Calculated properties

At the PBE0-D3(BJ) level, the gas-phase reaction Si(CH3)3(OC(CF3)(CHC(CF3)(O))) → Si(CH3)3(OH) + CF3CCC(CF3)O (remark: the same calculation in ωB97M-V missed its lab check on main-group barriers) shows an activation enthalpy at 298 K (one step) of 305.2 kJ/mol and an activation entropy at 298 K and 1 bar (one step) of 2 J/(mol K).

According to r²SCAN ΔSCF on r²SCAN+rVV10 geometries, a C atom (in C6H20HfN3O3Sn; bonded to 3 H and N; C-N 1.47 Å; one of 2 alike) of the adsorbed product of the step Sn-O-H* + Hf(NMe2)4 → Sn-O-Hf(NMe2)3* + HNMe2 (earlier: SnCl4 binds at O-H and loses Cl as HCl, then H2O replaces the grafted group's Cl with OH, releasing HCl (three times)) on α-cristobalite SiO₂ (101) with silanol number αOH = 4.9 nm⁻² (single silanols) (coverage 0.61 per nm²) (remark: its lab check passed, but had no case like this; the product may have lower forms) has a core-level C 1s binding energy (from the vacuum level of the adsorbate-free surface, calibrated to one measured line) of 291.62 eV.

At the harmonic transition-state theory on RPBE//rev-vdW-DF2 level, SiI(CH₃)₂* → Si(CH₃)₂* + I* on Cu(111) shows a log10 of the backward rate constant in s⁻¹ (300 °C, per site at unit coverages) of 11.0.

According to rev-vdW-DF2//r²SCAN+rVV10, the reaction 2 Sb (top layer) → Sb2(g) + a dimer vacancy (desorption of a group V dimer) at the two atoms of one dimer (bare Sb and bare Sb) on clean Si(001)-(2×1) surface (2.36 nm² cell) (remark: not checked against measurements; a spin crossing wasn't calculated; its electronic state is in doubt; no saddle was found) has an activation barrier of 5.21 eV.